At the PBEsol on HSE06 geometries level, interstitial H (charge 0; spin moment 1 μB; 1.2 Å into the amorphous SiO2 from the interface at the Si face (0001) of 4H-SiC; nearest its centre are H at 0.0 Å, C at 1.1 Å and H at 1.8 Å) in a stack of SiO2 on 4H-SiC(0001) and (000-1) (remark: atoms' shifts narrowly missed their lab check; one small model of the interface) shows a defect-induced initial-state Si 2p CLS of a single atom at 3.6 Å from the centre of the defect of 0.01 eV and a defect-induced initial-state Si 2p CLS of a single atom at 3.7 Å from the centre of the defect of 0.00 eV.
At the PBEsol on HSE06 geometries level, a Si dangling bond (backed by three Si) (charge -1; 0.3 Å into the Si from the interface; nearest its centre are Si at 0.0 Å, Si at 2.4 Å and Si at 2.4 Å) in a stack of HfO2/Si(001) interface (remark: atoms' shifts narrowly missed their lab check; one small model of the interface) shows a defect-induced initial-state Si 2p binding-energy shift averaged over 2 atoms 3.8 Å from the defect center of -0.20 eV, a defect-induced ΔEB(O 1s) (initial state, averaged over 2 atoms 3.9 Å from the defect center, lower of 2 distinct values there) of -0.14 eV, a defect-induced ΔEB(O 1s) (initial state, one atom 3.9 Å from the defect center, higher of 2 distinct values there) of -0.08 eV, a defect-induced initial-state Si 2p CLS of a single atom at 3.9 Å from the centre of the defect of -0.22 eV, a defect-induced initial-state O 1s CLS of a single atom at 4.0 Å from the centre of the defect of -0.03 eV and a defect-induced initial-state Si 2p CLS of a single atom at 4.0 Å from the centre of the defect of -0.20 eV.
At the PBEsol on HSE06 geometries level, an N dangling bond (backed by two Si) with added H (charge +1; spin moment 1 μB; 6.4 Å into the amorphous Si3N4 from the interface; nearest its centre are H at 0.5 Å, N at 0.5 Å and Si at 2.0 Å) in a stack of SiO2 over Si3N4 (remark: atoms' shifts narrowly missed their lab check; one small model of the interface) shows a defect-induced initial-state Si 2p binding-energy shift for one atom 3.0 Å from the defect center (lower-valued of 2 site types at that distance) of 0.47 eV, a defect-induced ΔEB(Si 2p) (initial state, one atom 3.0 Å from the defect center, higher of 2 distinct values there) of 0.64 eV, a defect-induced initial-state N 1s CLS of a single atom at 3.0 Å from the centre of the defect of 0.56 eV, a defect-induced initial-state N 1s binding-energy shift for one atom 3.2 Å from the defect center (lower-valued of 2 site types at that distance) of 0.40 eV, an average initial-state N 1s BE shift due to the defect for the 3 atoms in the higher-valued of 2 groups 3.2 Å from its center of 0.55 eV and a defect-induced initial-state N 1s CLS of a single atom at 3.3 Å from the centre of the defect of 0.40 eV.
According to PBEsol on HSE06 geometries, an O vacancy (charge +2; 3.1 Å into the amorphous SiO2 from the interface; nearest its centre are O at 1.3 Å, O at 2.1 Å and Si at 2.2 Å) in a stack of non-crystalline ZrO2 layer over a non-crystalline SiO2 underlayer (remark: atoms' shifts narrowly missed their lab check; one small model of the interface) has a defect-induced initial-state Si 2p CLS of a single atom at 2.7 Å from the centre of the defect of 0.40 eV, a defect-induced initial-state O 1s CLS of a single atom at 2.8 Å from the centre of the defect of 0.71 eV, a defect-induced initial-state O 1s CLS of a single atom at 3.0 Å from the centre of the defect of 0.35 eV, a defect-induced initial-state Si 2p CLS of a single atom at 3.0 Å from the centre of the defect of 1.01 eV, a defect-induced initial-state O 1s CLS of a single atom at 3.1 Å from the centre of the defect of 0.32 eV and a defect-induced initial-state O 1s CLS of a single atom at 3.3 Å from the centre of the defect of 0.64 eV.